| crystal | system | theory | remark | result |
|---|---|---|---|---|
| baddeleyite-type HfO2 | F_O–Y_Hf pair, ground-state structure at each charge state q | DFT (r2SCAN) | the supercell may bias an open shell's anisotropy; not checked against measurements | lowest principal value of the elastic dipole (positive if it expands the crystal) (charge -1, Fermi level at the valence band top) 8.6 eV; middle principal value of the elastic dipole (positive if it expands the crystal) (charge -1, Fermi level at the valence band top) 9.7 eV; highest principal value of the elastic dipole (positive if it expands the crystal) (charge -1, Fermi level at the valence band top) 15.1 eV |
| Q³ α-cristobalite SiO2(101) surface (4.9 SiOH nm⁻²) | band of the bend of OH bonded to Si (mixed with the Si-O stretch of OH bonded to Si; motion of the slab's own bonds; the lower in wavenumber of 2 such; 2 modes per cell) at the reacting site after the step O-SiMe3* + AlCl3 → O-AlCl2* + SiMe3Cl (earlier: SiMe3(NMe2) binds at O-H and loses NMe2 as HNMe2), simulation cell of 1.6 nm² | r2SCAN+rVV10 | such values missed their lab check in r2SCAN+rVV10; the product may have lower forms | harmonic wavenumber (intensity-weighted mean) 877 cm-1 |